Computed values

With HSE06-D3(BJ)//r2SCAN+rVV10, we obtain for the etch step (*Ge)2(*GeF)SiF + HF(g) → (*Ge)(*GeF)SiF2 + *GeH (HF breaking the Si-Ge back bond; Ge in place of three of the site's Si neighbours) on (2×1) Si(100) with one fluorine atom chemisorbed on each atom of the surface dimers (1.18 nm² cell) (remark: not checked against measurements) an energy of adsorption before reaction (negative = favourable) of -0.31 eV and a reaction energy from separated reactants to product of -0.47 eV.
Calculations on the etch step (*O)3SiF + CF2(g) → (*O)2SiF-CF2-*O (CF2 inserting into the Si-O back bond) on (101)-oriented SiO$_2$ in the alpha-cristobalite phase with 4.9 surface F atoms per nm² (1.63 nm² cell) with HSE06-D3(BJ)//r2SCAN+rVV10 (remark: not checked against measurements) yield an energy of adsorption before reaction (negative = favourable) of -0.19 eV and a reaction energy from separated reactants to product of -0.69 eV.